{"compound": "MgIn2ZrN4", "space_group": "No. 121", "method": "GGA-PBEsol", "Debye temperature from elastic constants [K]": 394.9}
{"compound": "BaAgBiSeS2", "space_group": "No. 6", "method": "GGA-PBEsol", "remark": "doubtful", "directional harmonic mean hole mass ⟨1/mh*⟩⁻¹ [m_0]": 1.713}
{"compound": "BeCd3S4", "space_group": "I-42m", "method": "GGA-PBEsol", "static relative permittivity": 10}
{"compound": "KS", "space_group": "No. 71", "method": "AFQMC", "atomisation energy per atom [eV/atom]": 3.031}
{"compound": "RbTl2NbSe4", "space_group": "I-42m", "system": "at 3 GPa", "method": "HSE", "relative volume change [%]": -12.33}
{"compound": "LiCu3TiTe4", "space_group": "No. 215", "system": "(111) biaxial strain, ε = +4.5%", "method": "GGA-PBEsol", "static relative permittivity": 12}
{"compound": "Nb2PtS4Se2", "space_group": "No. 156", "method": "rVV10", "remark": "without LO-TO splitting", "highest phonon wavenumber at q = 0 (without LO–TO splitting) [1/cm]": 358}
{"compound": "rhombohedral Se", "space_group": "R-3", "method": "vdW-DF3-opt2", "frequency of the lowest Γ-point optical mode (negative values denote imaginary frequencies) [1/cm]": 86.20}
{"compound": "CsCl2", "space_group": "No. 139", "system": "ε_[100] = -1%, uniaxial", "method": "optB88-vdW", "calculated Eg [eV]": 2.0}
{"compound": "Sc6Al2NO", "space_group": "Fm-3m", "method": "HSEsol", "atomic volume [A^3/atom]": 16}
{"compound": "MgZn5S3Se3", "space_group": "P3m1", "method": "PET-OMat-S (machine-learned potential)", "frequency of the lowest Γ-point optical mode (negative values denote imaginary frequencies) [1/cm]": 32.99, "average lattice thermal conductivity at 300 K [W/m·K]": 9.312, "phonon thermal conductivity perpendicular to the c-axis at 300 K [W/m·K]": 10.14, "κL along the c axis at 300 K [W/m·K]": 7.647, "average κL at 300 K (isotopically pure) [W/m·K]": 9.617}
{"compound": "Mo", "system": "(111) biaxial strain, ε = -0.8%", "lab value": "unstrained Mo (Im-3m): resistivity = 5.2 μΩ cm (bulk); unstrained Mo (bcc, Im-3m): resistivity = 5.03 μΩ cm (273 K), electron–phonon coupling constant = 0.41 (by McMillan's formula, from McMillan equation with mu* = 0.13)", "method": "GGA-PBEsol", "e-ph resistivity at 300 K (I ∥ ab) [μΩ cm]": 5.098, "c-axis electron-phonon resistivity at 300 K [μΩ cm]": 5.110, "EPC constant λ": 0.423, "electron mean free path at 300 K [nm]": 12.99}